| compound | space group | case | functional | mean outward NN displacement Δr around the defect [Å] | maximum change in position of a host atom [Å] |
|---|---|---|---|---|---|
| monoclinic Al$_3$Ga$_4$As$_7$ | Cm | neutral vacant As site (site 7 of 7), 28 atoms/cell | LDA | -0.262 | 0.595 |
| orthorhombic potassium chloride | Immm | neutral vacant Cl site, -1% biaxial strain in the (110) plane, 32-atom supercell | PBEsol | 0.021 | 0.027 |
| Sr2PbO4-type cadmium orthostannate | - | neutral vacant O site (4-fold site), 28 atoms/cell | PBEsol | -0.034 | 0.135 |
| Sn4S4SeTe3 | R3m | neutral S vacancy (site 1 of 2), 24-atom cell | PBEsol | 0.310 | 0.328 |
| monoclinic SnGeS$_3$Se | C2/m | neutral antisite S on the Ge sublattice, 24 atoms/cell | LDA | 0.003 | 0.044 |
| monoclinic NbTaY$_2$O$_8$ | C2 | neutral antisite Nb on the Y sublattice (site 1 of 2), 24 atoms/cell | PBEsol | -0.099 | 0.136 |
| rhombohedral In$_4$PAs$_2$Sb | R3m | neutral vacant P site, 32 atoms/cell | PBE | -0.293 | 1.244 |
| trigonal Sn$_2$CdTe$_3$ | P-3m1 | neutral antisite Te on the Cd sublattice, 24 atoms/cell | r2SCAN | 0.121 | 0.123 |